Simulation summary

| Compound | Space group | Method | Result |
|---|---|---|---|
| Hf$_{2}$Ti$_{4}$Sn$_{3}$N$_{3}$ | C2/c | r2SCAN | shortest Ti–N distance 2.13 Å; shortest Hf–N distance 2.19 Å; shortest Ti–Sn distance 2.95 Å |
| Zr2MnRh | P4/mmm | r2SCAN | shortest Zr–Rh distance 2.84 Å; shortest Zr–Mn distance 2.87 Å |
| CsBaFe$_{3}$F$_{12}$ | C2/c | r²SCAN+U | shortest Fe–F distance 1.87 Å; shortest Ba–F distance 2.63 Å; shortest Cs–F distance 3.16 Å |
| RbPdAlF$_{6}$ | Pnma | r2SCAN | shortest Al–F distance 1.80 Å; shortest Pd–F distance 2.12 Å; shortest Rb–F distance 2.79 Å |
| SrGa2UCl8 | P2/m | r²SCAN+rVV10 | shortest U–Cl distance 2.55 Å; shortest Ga–Cl distance 2.71 Å; shortest Sr–Cl distance 2.87 Å |
| NiMoO$_{4}$ | P2$_{1}$/c | r²SCAN+U | shortest Mo–O distance 1.73 Å; shortest Ni–O distance 2.01 Å |
| MgNi$_{6}$Al$_{3}$ | P2$_{1}$/m | r2SCAN | shortest Ni–Al distance 2.40 Å; shortest Ni–Ni bond length 2.43 Å; shortest Mg–Ni distance 2.54 Å |
| YMgPd$_{4}$Zn$_{2}$ | R$\bar{3}$m | r2SCAN | shortest Mg–Pd distance 2.56 Å; shortest Pd–Zn distance 2.66 Å; shortest Y–Pd distance 2.87 Å |
| C$_{10}$H$_{18}$Cl$_{4}$CoN$_{2}$O$_{2}$ | P$\bar{1}$ | r²SCAN+rVV10 | shortest H–O distance 0.97 Å; shortest N–H distance 1.03 Å; shortest H–C distance 1.08 Å; shortest C–O distance 1.35 Å; shortest C–C bond length 1.39 Å; shortest H–Cl distance 2.13 Å |
| KSrCrO4 | Pnma | r²SCAN+U | shortest Cr–O distance 1.68 Å; shortest Sr–O distance 2.54 Å; shortest K–O distance 2.58 Å |
| CoNi$_{3}$Pt$_{4}$ | I4/mmm | r2SCAN | shortest Ni–Pt distance 2.61 Å; shortest Co–Pt distance 2.63 Å |
| PuH$_{2}$Cl$_{6}$ | C2/c | r²SCAN+rVV10 | shortest H–Cl distance 1.29 Å; shortest Pu–Cl distance 2.48 Å |
| KSb$_{2}$ | C2/m | r²SCAN+rVV10 | shortest Sb–Sb bond length 2.87 Å; shortest K–Sb distance 3.56 Å |
| Cs$_{4}$Ag$_{3}$SrF$_{12}$ | Im$\bar{3}$m | r2SCAN | shortest Ag–F distance 2.15 Å; shortest Sr–F distance 2.36 Å; shortest Cs–F distance 3.19 Å |
| RhPt2Zn8 | Immm | r2SCAN | shortest Rh–Zn distance 2.57 Å; shortest Pt–Zn distance 2.60 Å; shortest Zn–Zn bond length 2.62 Å |
| CaAc4S7 | Cm | r²SCAN+rVV10 | shortest Ca–S distance 2.78 Å; shortest Ac–S distance 2.90 Å |
| ZrTa$_{2}$P | Cmcm | r2SCAN | shortest Ta–P distance 2.54 Å; shortest Zr–P distance 2.76 Å |
| CuFeCl4 | P-42c | r²SCAN+U+rVV10 | shortest Fe–Cl distance 2.23 Å; shortest Cu–Cl distance 2.28 Å |
| CaCoTeO$_{6}$ | C2 | r²SCAN+U | shortest Co–O distance 1.83 Å; shortest Te–O distance 1.91 Å; shortest Ca–O distance 2.37 Å |
| La$_{2}$AuIn$_{8}$ | P4/mmm | r2SCAN | shortest Au–In distance 2.87 Å; shortest In–In bond length 3.12 Å; shortest La–In distance 3.31 Å |
| TmCoO3 | Pnma | r²SCAN+U | shortest Co–O distance 1.91 Å; shortest Tm–O distance 2.18 Å |
| Ti2Fe2RhPtAl2 | P-4m2 | r2SCAN | shortest Ti–Fe distance 2.58 Å; shortest Ti–Rh distance 2.58 Å; shortest Fe–Al distance 2.59 Å; shortest Pt–Al distance 2.60 Å |
| L12 Mg$_{3}$In | Pm$\bar{3}$m | r2SCAN | shortest Mg–In distance 3.16 Å; shortest Mg–Mg bond length 3.16 Å |
| WMnRhIr | Pmmm | r2SCAN | shortest Mn–Rh distance 2.69 Å; shortest W–Ir distance 2.69 Å |